With DFT (PBEsol), we obtain for the (10-10) surface of Li3NdBi2 (space group P-3m1) (4.0 Å film) a density of states within about 0.2 eV of the Fermi level of 1.113 states/eV per atom and a largest spin moment on one atom of 3.409 μB.
With DFT (LDA), we obtain for Hg substituting for Cd in Mg3CdO4 (space group Cmmm) (1 in 4) a computed widest gap near the Fermi level of 1.496 eV and a computed gap between filled and empty levels of 1.496 eV.
Calculations on neutral B in an interstitial position (B_i) in BaMgGa3 (space group I-4m2) (25-atom cell, from the pure elements) with r2SCAN+SOC (remark: doubtful: it includes the strain energy of another functional's geometry) yield a defect formation energy of 2.03 eV.
Calculations on a substitutional Hf impurity at the Sr site (Hf_Sr) (14-fold site) in Sr3Pd (space group Cmcm) (1 in 18) with SCAN+rVV10 yield a density of states within about 0.4 eV of the Fermi level of 0.831 states/eV per atom.
With evGW0@r2SCAN, we obtain for Ba3MoO6 (space group R-3) a computed band gap of 4.17 eV.
Calculations on VSn2Se6 (space group C2/m) with BEEF-vdW yield a net moment of 0.13 μB/atom.
With DFT (PBEsol), we obtain for the (11-20) surface of AlNbCN (space group P3m1) (6.4 Å film) an ionization energy of 3.93 eV.
With GAM, we obtain for Hf5NbRu4 (space group P4/mmm) a density of states within about 0.2 eV of the Fermi level of 0.479 states/eV per atom.
Calculations on Li substituting for Si in C40 CrSi2 (space group P6222) (1 in 18) with r2SCAN+rVV10 (remark: doubtful: it includes the strain energy of another functional's geometry) yield a substitution energy of 0.84 eV.
Calculations on a substitutional Sb impurity at the Ge site (Sb_Ge) in Ge2As2Te5 (space group P-3m1) (12.5% Sb) with DFT (LDA) yield a computed widest gap near the Fermi level of 0.253 eV and a computed gap between filled and empty levels of 0.000 eV.
With vdW-DF-cx, we obtain for Pd25Ge9 (space group P-3) (remark: doubtful: it includes the strain energy of another functional's geometry) an energy of formation of -0.44 eV/atom.
With r2SCAN+SOC, we obtain for LaCuZnGa2 (space group I-4m2) an energy of formation of -0.54 eV/atom.